First-principles data

formula & system & theory & Voronoi atomic spin population ρ [electrons] \\
\hline
4H-CSi & vacancy–oxygen defect pair (V_{Si}–O_{C}), 4H polytype, charge -1, spin 1/2, on the hexagonal site of C and the quasi-cubic site of Si, about C1 symmetry, nucleus: C with 4 Si at 1.88 to 1.90 Å, 2.92 Å from the atom with the most spin & r2SCAN on HSE06 geometries & 0.038 \\
β-N4Si3 & manganese-on-silicon substitution (Mn_{Si}), charge -2, spin 5/2, about Cs symmetry, nucleus: Mn with 4 N at 1.97 to 1.99 Å, part of the defect and with the most spin & DD-PBE0 on HSE06 geometries & 4.469 \\